Calculated properties

compound  symmetry  system  method  result
GeS2  -  two-dimensional crystal, uniaxial strain εyy = +3%, y in-plane and ⊥ shortest lattice vector  vdW-DF-cx  ionization energy 5.35 eV
TaNb2VO10  Amm2  +1% biaxial strain in the (100) plane  PBEsol  distance from O to its farthest first-shell neighbor 1.996 Å; relative change in the (100) interplanar spacing -0.065 %
Sn3Si5  Pm  -  optB86b-vdW  mean atomic volume 25.3 Å³/atom
C12LiZn  P6/mmm, No. 191  -  PBEsol  average DOS within approximately ±0.4 eV of the Fermi level 0.134 states/eV per atom